Q: What does r2SCAN on HSE06 geometries give for the vacancy–nitrogen complex (V_Ga–N_As) in zinc-blende GaAs (charge -1, spin 1, about Cs symmetry, nucleus: As with 4 Ga at 2.45 to 2.48 Å, 4.08 Å from the atom with the most spin, mean of 2 alike)?
A: The ⁷⁵As NQCC is 12.3 MHz and the atomic spin population (Voronoi partitioning) is 0.046 electrons.